compound & symmetry & theory & result \\
\hline
CdMg$_2$TeO$_6$ & R3 & hybrid DFT (HSE06) & calculated direct gap E$_g$^dir 3.95 eV \\
Bi$_3$LaO$_4$Br$_4$ & Amm2 & hybrid DFT (HSE06) & calculated direct gap E$_g$^dir 3.25 eV; calculated electronic band gap E$_g$ with SOC included 2.71 eV \\